Computed values

When a neutral Se vacancy (site 4 of 6) in PdZrMoSe6 [Cm] (27-atom cell) is calculated with r2SCAN+rVV10, the density of states within about 0.4 eV of the Fermi energy is 0.315 states/eV per atom.

We ran r²SCAN on Ga2Pt2YSr [C2/m] and found that its density of states within about 0.4 eV of the Fermi energy is 0.554 states/eV per atom.

We ran LDA on lead substituting for cobalt (Pb_Co) (12-fold site) in Al5Co2 [P63/mmc] (substituted fraction x = 1/8) and found that its density of states within about 0.4 eV of the Fermi energy is 0.386 states/eV per atom.

When hafnium substituting for zinc (Hf_Zn) in zinc blende ZnTe (doped with 12.5% hafnium) is calculated with r²SCAN, the lattice parameter along the a axis is 6.191 Å, the ⟨d⟩ from the doped site to its 4 NNs is 2.781 Å and the volume change per atom is 3.833 %.

When PdKCsH2 [I4mm] is calculated with GGA-PBEsol, the Debye temperature from elastic constants is 138.9 K.

When NiPd3Si2Ge2 [Pm] is calculated with GGA-PBEsol, the formation energy from the elements is -0.52 eV/atom.

We ran HSE06 on Ga4CdO7 [C2/c] and found that its lattice parameter along the a axis is 12.97 Å, its cell parameter along the b axis is 9.107 Å and its lattice parameter c is 5.596 Å.

We ran TASK on niobium substituting for titanium (Nb_Ti) in MnTiTe4 [P-3m1] (substituted fraction x = 1/4) and found that its density of states within about 0.4 eV of the Fermi energy is 0.419 states/eV per atom, its spin polarization ratio near the Fermi energy is 61.83 % and its maximum site-projected spin moment is 3.882 Bohr magnetons.

When arsenic substituting for sulfur (As_S) (next to 2 Mo and 1 W) in MoTiW2S8 [Pmm2] (substituted fraction x = 1/32) is calculated with HSE06+D3(BJ), the density of states within about 0.4 eV of the Fermi energy is 0.232 states/eV per atom.

We ran SevenNet-0 (machine-learned potential) on La2YSc [R3m] and found that its min. optical phonon freq. at Γ (imag. as negative) is 25.00 cm-1.

When the (110) surface of Pd4Te [P-421c] (3.8 Å film) is calculated with HISS, the calculated band gap E_g is 0.00 eV.

We ran optPBE-vdW on a neutral indium-on-gallium antisite (In_Ga) (site 2 of 7) in ordered In0.125Ga0.875As [Pm] (32-atom supercell, referenced to the pure elements) (remark: doubtful: it includes the strain energy of another functional's geometry) and found that its energy of formation is 0.58 eV.

We ran LDA on Cs2K4IBr5 [Cmmm] (remark: doubtful: it includes the strain energy of another functional's geometry) and found that its enthalpy of mixing ΔH_mix from the I4/mmm end members CsK2Br3 and CsK2I3 is 23.95 meV/atom.

When Ni5SiSeS [Cmcm] is calculated with r2SCAN+D3(BJ), the calculated density is 6.741 g cm⁻³, the average nearest-neighbour interatomic distance is 2.262 Å, the lattice parameter along the a axis is 4.966 Å, the cell parameter along the b axis is 17.29 Å, the lattice parameter c is 4.966 Å and the avg. distance from Se to its 4 NNs is 2.316 Å.

We ran SCAN0 on Tl5In3Zr2Te8 [P1] (remark: doubtful: it includes the strain energy of another functional's geometry) and found that its enthalpy of mixing ΔH_mix from the C2/m end members Tl4ZrTe4 and In4ZrTe4 is -5.846 meV/atom.

When La6C2BiSb [Fm-3m] is calculated with GGA-PBEsol, the mean atomic volume is 27.1 Å3/atom.